1. SbTeSe<sub>3</sub> in P2<sub>1</sub>/m: DFT-r2SCAN minimum first-shell distance around Se 2.439 angstrom, longest Se–X distance (X = first-shell neighbor) 3.082 angstrom
2. CsTl<sub>2</sub>NbSe<sub>4</sub> in I-42m: PBEsol+DMFT calculated bandgap energy 2.27 eV
3. XeF<sub>3</sub> in P2<sub>1</sub>/c: rVV10 mean atomic volume 18.2 Å^3/atom
4. La<sub>2</sub>Pd<sub>4</sub>GaAl<sub>3</sub> in P-4m2: DFT-r2SCAN C<sub>11</sub> 155.1 GPa, C<sub>12</sub> 60.55 GPa, C<sub>13</sub> 92.05 GPa, C<sub>33</sub> 134.8 GPa, C<sub>44</sub> 21.82 GPa
5. Ga<sub>2</sub>Al<sub>2</sub>PAs<sub>3</sub> in P3m1, uniaxial strain ∥ [0001]: -1%: DFT-r2SCAN mean atomic volume 22.1 Å^3/atom
6. Mn4GeC2As in P-6m2: DFT (LDA) formation energy from the elements -0.11 eV per atom
7. Rh<sub>2</sub>Ni<sub>7</sub> in Fmmm: DFT-PBEsol mean atomic volume 11.2 Å^3/atom
8. Hg<sub>3</sub>Cd<sub>5</sub>S<sub>7</sub>Se in P3m1, with the lattice vectors of Hg<sub>3</sub>Zn<sub>5</sub>S<sub>7</sub>Se: BEEF-vdW electron band mass 0.09 m_0